First-principles data

Rb4HICl2 (Cmmm, #65)
functional: GGA-PBEsol
E_f: -1.4 eV per atom

CsAuSe (Cmcm, #63)
functional: GGA-PBEsol
E_f: -0.7 eV per atom

Pb3Sn2S5 (Immm, #71)
functional: r²SCAN+rVV10
remark: doubtful: it includes the strain energy of another functional's geometry
E_f: -0.6 eV per atom

LaScAl2 (P4/mmm)
functional: GGA-PBEsol
E_f: -0.4 eV per atom

TaV5Se4 (Cmmm, #65)
functional: r²SCAN+rVV10
E_f: -0.6 eV per atom

CaZnPtGe2 (I-4m2, #119)
functional: optB86b-vdW
E_f: -0.6 eV per atom

CdSnSTe (Pmm2, #25)
functional: HSE
E_f: -0.4 eV per atom

Pb4As2ClBr (P2/m)
functional: vdW-DF3-opt1
E_f: -0.5 eV per atom

CaLa2Ru (P4/mmm, #123)
functional: optB88-vdW
E_f: -0.1 eV per atom

ZrTiAs2 (P-6m2, #187)
functional: HSE
E_f: -1.2 eV per atom

ZrSn2Se4Te2 (P3m1, #156)
functional: LDA
remark: doubtful: it includes the strain energy of another functional's geometry
E_f: -0.5 eV per atom

BaAuGe3 (I4mm, #107)
functional: SevenNet-l3i5 (machine-learned potential)
E_f: -0.4 eV per atom

CdHgZnSe3 (Cm, #8)
functional: PBEsol+D3(BJ)
remark: doubtful: it includes the strain energy of another functional's geometry
E_f: -0.4 eV per atom

NaTlSe2 (R-3m, #166)
functional: PET-OMat-S (machine-learned potential)
E_f: -0.5 eV per atom

Ba2AuN (R-3m, #166)
functional: r²SCAN
E_f: -0.7 eV per atom

Sr4Cu2N (I4/mmm, #139)
functional: r²SCAN
E_f: -0.2 eV per atom